Simulation summary

a-In-Ga-O (cation ratio In:Ga = 1:2), O atom (bonded to 2 In and 1 Ga at 1.83 to 2.12 Å), non-defective cell, melt-quench realization 4 | r²SCAN with semicore states (remark: such values missed their lab check; a learned potential made the glass) | nuclear quadrupole coupling constant C_Q of ¹⁷O: 5.80 MHz
amorphous In-Ga-Zn oxide (In:Ga:Zn = 10:1:1), O atom (bonded to 2 In and 1 Zn; 2.71 Å from the defect) at an O vacancy holding one H (charge -1; as H on metal; the missing O was bonded to 3 In and 1 Zn; nearest metals In at 2.1 Å, In at 2.1 Å, Zn at 2.2 Å, In at 2.6 Å and Zn at 3.7 Å) | DFT (r2SCAN) (remark: not checked against measurements; a learned potential made the glass; it may ionize in a larger cell; metals trap two of the electrons, and in HSE06 such forms are almost never as stable as charge +1; without the cell's charged background, about 0.2 eV higher per unit of positive charge; with the core hole its sign may differ) | initial-state ΔBE(O 1s) vs. the O mean in the defect-free film: -0.10 eV | O 1s BE shift (initial state only, same atom, defective minus pristine): 0.14 eV
reaction of adsorbed Al(CH₃)₂ with adsorbed RhCl(CO)₂ to form adsorbed Al(CH₃)₂Cl and Rh(CO)₂ on Rh(211) | harmonic transition-state theory on optB88-vdW//rev-vdW-DF2 (remark: the same calculation in rev-vdW-DF2 missed its lab check on barriers; further bonds break past the saddle) | log10 of the forward rate constant in s⁻¹ at 200 °C, per site at unit coverages: 10.4 | log10 of the forward rate constant in s⁻¹ at 300 °C, per site at unit coverages: 10.7 | log10 of the forward rate constant in s⁻¹ at 400 °C, per site at unit coverages: 10.9 | log10 of the reverse reaction rate per site in s⁻¹ at unit coverages and 300 °C: 9.1
a-In-Zn-O (cation ratio In:Zn = 1:5), In atom (bonded to 5 O and 1 H; to 6 O without the defect; 2.04 Å from the defect) at an O vacancy holding one H (charge +1; as H on metal; the missing O was bonded to 2 In and 2 Zn; nearest metals Zn at 2.0 Å, In at 2.2 Å, Zn at 2.3 Å, In at 2.4 Å and In at 2.8 Å) | LAK on r²SCAN geometries (remark: such values missed their lab check, which had only other elements; a learned potential made the glass) | ¹¹⁵In C_Q: -126 MHz
wurtzite GaN, Fe_Ga–Be_Ga, charge 0, spin 3, about C1 symmetry, nucleus: Ga with 4 N at 1.93 to 1.95 Å, 4.5 Å from the atom with the most spin | DD-PBE0 on HSE06 geometries (remark: a state with opposed spins is lower; not HSE06's ground state; the isotropic part lacks core polarization) | A_iso(⁶⁹Ga): -15.5 MHz | axial hyperfine coupling constant b of ⁶⁹Ga (with A∥ = a + 2b): 0.20 MHz
amorphous InGaZnO_x (In/Ga/Zn molar ratio 1/3/6), In atom (bonded to 5 O; 3.57 Å from the defect) at an O vacancy holding one H (charge -1; as H on metal; the missing O was bonded to 3 In and 1 Zn; nearest metals In at 2.1 Å, Zn at 2.3 Å, In at 2.4 Å, In at 2.4 Å and In at 3.1 Å) | DFT (r2SCAN) (remark: such values missed their lab check, which had only other elements; a learned potential made the glass; it may ionize in a larger cell; metals trap two of the electrons, and in HSE06 such forms are almost never as stable as charge +1) | ¹¹⁵In C_Q: -142 MHz | electric field gradient asymmetry parameter: 0.77
N-adsorbed Al(100) (θ = 9.4 N/nm², initially adsorbate-free surface), reaction NH3(g) → N(surface) + 3/2 H2(g), 1.27 nm² surface cell | rev-vdW-DF2//r²SCAN+rVV10 (remark: r2SCAN+rVV10 missed its lab check; a rebuilt layer, which a real surface needn't reach) | cumulative average reaction energy up to this coverage, starting from zero: -1.17 eV
the third transition state in the aqueous cleavage of the Si-N bond of Si(NH2)2(OH)-N(SiH3)2 (a cluster model of silicon nitride) by HF with HCl, 3 further explicit waters, etchant at 1 mol/L, its parts already together, associative path; at this point: Si-O forms | B3LYP-D4/C-PCM | internuclear distance of the scissile Si–N bond to the leaving group: 1.746 Å | abs(ν_imag): 56 cm-1 | Si-O distance (forming bond): 2.811 Å | angle θ between the incipient bond and the bond to the leaving group (LG): 172 degrees